binary-encounter-Bethe (BEB) theory on Hartree-Fock orbitals with an ωB97M-V threshold run on gaseous Zr(SH)2, name: bis(sulfanyl)zirconium (remark: not checked against measurements; Hartree-Fock's electronic state may differ from DFT's; a ground state's spin is unsure) finished: total ionization cross section at an incident electron energy of 8 eV = 0.219 Å², total ionization cross section at an incident electron energy of 10 eV = 0.694 Å², total ionization cross section at an incident electron energy of 12 eV = 1.95 Å², total ionization cross section at an incident electron energy of 15 eV = 4.27 Å², total ionization cross section at an incident electron energy of 20 eV = 7.61 Å², total ionization cross section at an incident electron energy of 30 eV = 11.2 Å²
binary-encounter-Bethe (BEB) theory on Hartree-Fock orbitals with an ωB97M-V threshold run on gaseous Ti(OtBu), name: (tert-butoxo)titanium (remark: not checked against measurements; Hartree-Fock's electronic state may differ from DFT's; a ground state's spin is unsure) finished: total ionization cross section at an incident electron energy of 8 eV = 0.973 Å², total ionization cross section at an incident electron energy of 10 eV = 1.90 Å², total ionization cross section at an incident electron energy of 12 eV = 2.63 Å², total ionization cross section at an incident electron energy of 15 eV = 4.07 Å², total ionization cross section at an incident electron energy of 20 eV = 7.35 Å², total ionization cross section at an incident electron energy of 30 eV = 12.0 Å²
binary-encounter-Bethe (BEB) theory on Hartree-Fock orbitals with an ωB97M-V threshold run on gaseous Hf(MeCp)(NMe2)3, name: tris(dimethylamido)(methylcyclopentadienyl)hafnium (remark: not checked against measurements; Hartree-Fock's electronic state may differ from DFT's) finished: total ionization cross section at an incident electron energy of 8 eV = 0.207 Å², total ionization cross section at an incident electron energy of 10 eV = 1.25 Å², total ionization cross section at an incident electron energy of 12 eV = 2.96 Å², total ionization cross section at an incident electron energy of 15 eV = 6.35 Å², total ionization cross section at an incident electron energy of 20 eV = 14.7 Å², total ionization cross section at an incident electron energy of 30 eV = 27.5 Å²
binary-encounter-Bethe (BEB) theory on Hartree-Fock orbitals with an ωB97M-V threshold run on gaseous SiCp, name: (cyclopentadienyl)silicon (remark: not checked against measurements) finished: total ionization cross section at an incident electron energy of 8 eV = 0.768 Å², total ionization cross section at an incident electron energy of 10 eV = 1.53 Å², total ionization cross section at an incident electron energy of 12 eV = 2.83 Å², total ionization cross section at an incident electron energy of 15 eV = 4.63 Å², total ionization cross section at an incident electron energy of 20 eV = 7.62 Å², total ionization cross section at an incident electron energy of 30 eV = 11.8 Å²
binary-encounter-Bethe (BEB) theory on Hartree-Fock orbitals with an ωB97M-V threshold run on gaseous Ni(CO)(N2), name: carbonyl(dinitrogen)nickel (remark: not checked against measurements; its ionization threshold is unsure; Hartree-Fock's electronic state may differ from DFT's) finished: total ionization cross section at an incident electron energy of 8 eV = 0.0569 Å², total ionization cross section at an incident electron energy of 10 eV = 0.231 Å², total ionization cross section at an incident electron energy of 12 eV = 0.542 Å², total ionization cross section at an incident electron energy of 15 eV = 1.08 Å², total ionization cross section at an incident electron energy of 20 eV = 2.16 Å², total ionization cross section at an incident electron energy of 30 eV = 4.63 Å²
binary-encounter-Bethe (BEB) theory on Hartree-Fock orbitals with an ωB97M-V threshold run on gaseous InHEt, name: ethylhydridoindium (remark: not checked against measurements) finished: total ionization cross section at an incident electron energy of 8 eV = 0.206 Å², total ionization cross section at an incident electron energy of 10 eV = 0.690 Å², total ionization cross section at an incident electron energy of 12 eV = 1.33 Å², total ionization cross section at an incident electron energy of 15 eV = 2.49 Å², total ionization cross section at an incident electron energy of 20 eV = 4.78 Å², total ionization cross section at an incident electron energy of 30 eV = 7.74 Å²
binary-encounter-Bethe (BEB) theory on Hartree-Fock orbitals with an ωB97M-V threshold run on gaseous AlH(NMe2), name: (dimethylamido)hydridoaluminium (remark: not checked against measurements) finished: total ionization cross section at an incident electron energy of 8 eV = 0.138 Å², total ionization cross section at an incident electron energy of 10 eV = 0.672 Å², total ionization cross section at an incident electron energy of 12 eV = 1.34 Å², total ionization cross section at an incident electron energy of 15 eV = 2.57 Å², total ionization cross section at an incident electron energy of 20 eV = 5.10 Å², total ionization cross section at an incident electron energy of 30 eV = 8.58 Å²
binary-encounter-Bethe (BEB) theory on Hartree-Fock orbitals with an ωB97M-V threshold run on gaseous Hf(NEt2)3, name: tris(diethylamido)hafnium (remark: not checked against measurements; Hartree-Fock's electronic state may differ from DFT's) finished: total ionization cross section at an incident electron energy of 8 eV = 1.18 Å², total ionization cross section at an incident electron energy of 10 eV = 2.14 Å², total ionization cross section at an incident electron energy of 12 eV = 3.49 Å², total ionization cross section at an incident electron energy of 15 eV = 6.93 Å², total ionization cross section at an incident electron energy of 20 eV = 15.9 Å², total ionization cross section at an incident electron energy of 30 eV = 29.4 Å²
binary-encounter-Bethe (BEB) theory on Hartree-Fock orbitals with an ωB97M-V threshold run on gaseous InH2(NEtMe), name: (ethylmethylamido)dihydridoindium (remark: not checked against measurements) finished: total ionization cross section at an incident electron energy of 8 eV = 0.0407 Å², total ionization cross section at an incident electron energy of 10 eV = 0.466 Å², total ionization cross section at an incident electron energy of 12 eV = 1.04 Å², total ionization cross section at an incident electron energy of 15 eV = 2.51 Å², total ionization cross section at an incident electron energy of 20 eV = 5.79 Å², total ionization cross section at an incident electron energy of 30 eV = 10.5 Å²
binary-encounter-Bethe (BEB) theory on Hartree-Fock orbitals with an ωB97M-V threshold run on gaseous SiPh, name: phenylsilicon (remark: not checked against measurements) finished: total ionization cross section at an incident electron energy of 8 eV = 0.440 Å², total ionization cross section at an incident electron energy of 10 eV = 1.09 Å², total ionization cross section at an incident electron energy of 12 eV = 2.46 Å², total ionization cross section at an incident electron energy of 15 eV = 4.41 Å², total ionization cross section at an incident electron energy of 20 eV = 7.74 Å², total ionization cross section at an incident electron energy of 30 eV = 12.4 Å²
binary-encounter-Bethe (BEB) theory on Hartree-Fock orbitals with an ωB97M-V threshold run on gaseous AlH(NEtMe), name: (ethylmethylamido)hydridoaluminium (remark: not checked against measurements) finished: total ionization cross section at an incident electron energy of 8 eV = 0.194 Å², total ionization cross section at an incident electron energy of 10 eV = 0.747 Å², total ionization cross section at an incident electron energy of 12 eV = 1.43 Å², total ionization cross section at an incident electron energy of 15 eV = 2.85 Å², total ionization cross section at an incident electron energy of 20 eV = 5.92 Å², total ionization cross section at an incident electron energy of 30 eV = 10.2 Å²
binary-encounter-Bethe (BEB) theory on Hartree-Fock orbitals with an ωB97M-V threshold run on gaseous GeMe2(NMe2), name: (dimethylamido)dimethylgermanium (remark: not checked against measurements) finished: total ionization cross section at an incident electron energy of 8 eV = 0.265 Å², total ionization cross section at an incident electron energy of 10 eV = 0.706 Å², total ionization cross section at an incident electron energy of 12 eV = 1.35 Å², total ionization cross section at an incident electron energy of 15 eV = 2.76 Å², total ionization cross section at an incident electron energy of 20 eV = 6.58 Å², total ionization cross section at an incident electron energy of 30 eV = 12.1 Å²
binary-encounter-Bethe (BEB) theory on Hartree-Fock orbitals with an ωB97M-V threshold run on gaseous W(C6H6)(CO)3, name: (benzene)tricarbonyltungsten (remark: not checked against measurements; Hartree-Fock's electronic state may differ from DFT's) finished: total ionization cross section at an incident electron energy of 8 eV = 0.451 Å², total ionization cross section at an incident electron energy of 10 eV = 1.93 Å², total ionization cross section at an incident electron energy of 12 eV = 3.25 Å², total ionization cross section at an incident electron energy of 15 eV = 5.34 Å², total ionization cross section at an incident electron energy of 20 eV = 9.72 Å², total ionization cross section at an incident electron energy of 30 eV = 17.3 Å²
binary-encounter-Bethe (BEB) theory on Hartree-Fock orbitals with an ωB97M-V threshold run on gaseous Rh(CO)3, name: tricarbonylrhodium (remark: not checked against measurements; Hartree-Fock's electronic state may differ from DFT's) finished: total ionization cross section at an incident electron energy of 8 eV = 0.0293 Å², total ionization cross section at an incident electron energy of 10 eV = 0.233 Å², total ionization cross section at an incident electron energy of 12 eV = 0.721 Å², total ionization cross section at an incident electron energy of 15 eV = 1.74 Å², total ionization cross section at an incident electron energy of 20 eV = 3.60 Å², total ionization cross section at an incident electron energy of 30 eV = 7.50 Å²
binary-encounter-Bethe (BEB) theory on Hartree-Fock orbitals with an ωB97M-V threshold run on gaseous Zr(OtBu), name: (tert-butoxo)zirconium (remark: not checked against measurements; Hartree-Fock's electronic state may differ from DFT's) finished: total ionization cross section at an incident electron energy of 8 eV = 1.40 Å², total ionization cross section at an incident electron energy of 10 eV = 2.76 Å², total ionization cross section at an incident electron energy of 12 eV = 3.84 Å², total ionization cross section at an incident electron energy of 15 eV = 5.49 Å², total ionization cross section at an incident electron energy of 20 eV = 8.88 Å², total ionization cross section at an incident electron energy of 30 eV = 13.5 Å²
binary-encounter-Bethe (BEB) theory on Hartree-Fock orbitals with an ωB97M-V threshold run on gaseous Ir(acac)2, name: bis(acetylacetonato)iridium (remark: not checked against measurements; Hartree-Fock's electronic state may differ from DFT's) finished: total ionization cross section at an incident electron energy of 8 eV = 0.214 Å², total ionization cross section at an incident electron energy of 10 eV = 0.957 Å², total ionization cross section at an incident electron energy of 12 eV = 2.34 Å², total ionization cross section at an incident electron energy of 15 eV = 4.81 Å², total ionization cross section at an incident electron energy of 20 eV = 11.2 Å², total ionization cross section at an incident electron energy of 30 eV = 21.7 Å²